Calculated properties

interfacial Mn at coincident Rh(111)/w-AlN(000$\bar{1}$) (N-terminated) (solute at the most compressed of the Rh sites, 0.75 nm² of interface per solute, matching 4:3 surface unit cells, rotated 30°, AlN at -0.1% and -0.1% strain) was studied in r²SCAN (remark: not checked against measurements; an idealized interface, with no sites tried inside the AlN), where its energy change on moving the solute from a substitutional site in bulk Rh to the segregation site equals -0.30 eV.
Cr at the coincidence interface of Rh(111) with β-Si3N4(0001) (one solute atom per 1.56 nm², matched at 25:3 surface cells, rotated by 30°, Si3N4 strained by 2% and 2%) was studied in RPBE (remark: not checked against measurements; an idealized interface, with no sites tried inside the Si3N4), where its lowest segregation energy, referenced to a substitutional site in bulk Rh (negative values favour segregation) equals -0.26 eV.
Within RPBE, Zn at the Σ7 (321)[-111] symmetric tilt grain boundary in fcc Rh (one solute atom per 0.81 nm²) (remark: the same calculation in r2SCAN missed its lab check) is found to have a lowest segregation energy, referenced to a substitutional site in bulk Rh (negative values favour segregation) of -0.14 eV.
interfacial Sn in the Rh(111)/Ti-TiN(111) coincidence interface (Ti-terminated TiN) (Γ = 1/1.00 atoms/nm², 16:13 interface supercell, twisted by 13.9°, TiN lattice strained -0.4% and -0.4%) was studied in RPBE (remark: not checked against measurements; an idealized interface, with no sites tried inside the TiN), where its lowest segregation energy, referenced to a substitutional site in bulk Rh (negative values favour segregation) equals -0.22 eV.
Within PBEsol, Ta at the coincidence-lattice interface between Rh(111) and Si-terminated 3C-SiC(111) (Γ = 1/0.75 atoms/nm², 4:3 interface supercell, twisted by 30°, SiC lattice strained 0.7% and 0.7%) (remark: not checked against measurements; an idealized interface, with no sites tried inside the SiC) is found to have a lowest segregation energy, referenced to a substitutional site in bulk Rh (negative values favour segregation) of -0.13 eV.
Within r²SCAN, Cu segregant at the N-terminated Rh(111)/WC-type TaN(0001) coincidence interface (solute on an Rh site 0.8 Å from the interface, one per 1.00 nm², 16:13 cell match, 13.9° rotation, TaN strain 1.5% and 1.5%) (remark: not checked against measurements; an idealized interface, with no sites tried inside the TaN) is found to have an energy change on moving the solute from a substitutional site in bulk Rh to the segregation site of -0.37 eV.
Ag segregant at the Al-terminated Rh(111)/α-Al$_{2}$O$_{3}$(0001) coincidence interface (solute on an Rh site 3.2 Å from the interface, one per 0.75 nm², 3:1 cell match, 30° rotation, Al$_{2}$O$_{3}$ strain -2.2% and -2.2%) was studied in r²SCAN (remark: not checked against measurements; an idealized interface, with no sites tried inside the Al2O3; the cell's two interfaces act on each other across the thin layer; the host has moments that may be an artifact), where its energy change on moving the solute from a substitutional site in bulk Rh to the segregation site equals 0.00 eV.
Within RPBE+D4, Cu at the coincidence interface between Rh(111) and bilayer graphene (one solute in every 0.81 nm², 13:16 surface cells coincident, 13.9° twist, graphene lattice strained by -1.6% and -1.6%) (remark: not checked against measurements; an idealized interface, with no sites tried inside the graphene; its dispersion energy is unsure; its electronic state is unsure) is found to have a lowest segregation energy, referenced to a substitutional site in bulk Rh (negative values favour segregation) of -0.46 eV.